Simulation summary

When hexagonal Ga<sub>2</sub>CuAuO<sub>4</sub> (P-6m2) (at 4 GPa) is calculated with DD-r2SCANH, the computed band gap E<sub>g</sub> is 1.88 eV. When Nb (Im-3m) (+1% biaxial strain in the (001) plane) is calculated with LDA, the computed band gap E<sub>g</sub> is 0.00 eV. In the lab, unstrained Nb (Im-3m) shows a band gap of 0 eV (a metal, no gap). We ran WC on monoclinic Sr<sub>5</sub>SeS<sub>3</sub>Te (Cm) and found that its computed band gap E<sub>g</sub> is 2.09 eV. We ran r2SCAN+rVV10 on orthorhombic FeCr<sub>3</sub>W<sub>2</sub> (Amm2) and found that its computed band gap E<sub>g</sub> is 0.00 eV. We ran RS-DDH on RbYO2 (P63/mmc) and found that its computed band gap E<sub>g</sub> is 6.25 eV. We ran r²SCAN on hexagonal Al<sub>5</sub>NiLa<sub>3</sub> (P-62m) and found that its computed band gap E<sub>g</sub> is 0.00 eV. When cubic CdZrF<sub>6</sub> (cadmium hexafluorozirconate) (Fm-3m) (at 16 GPa) is calculated with LDA, the computed band gap E<sub>g</sub> is 5.68 eV. When monoclinic Zn<sub>2</sub>Be<sub>2</sub>S<sub>3</sub>Se (Pm) is calculated with HISS+SOC, the computed band gap E<sub>g</sub> is 4.06 eV. We ran HSE12 on orthorhombic K<sub>2</sub>ZrO<sub>3</sub> (potassium zirconate) (Cmmm) and found that its computed band gap E<sub>g</sub> is 4.29 eV. When Ca2LaTaO6 (P21/c) is calculated with r²SCAN, the computed band gap E<sub>g</sub> is 4.44 eV. When monoclinic ordered Ba<sub>0.5</sub>Sr<sub>0.5</sub>Bi<sub>5</sub> (C2/m) ([010], [100] shear strain component = +4.5%) is calculated with HSE, the computed band gap E<sub>g</sub> is 0.00 eV. When trigonal Ga<sub>5</sub>InAs<sub>6</sub> (P31m) (+3% [11-20] uniaxial strain, lateral dimensions fixed) is calculated with HSE, the computed band gap E<sub>g</sub> is 0.72 eV.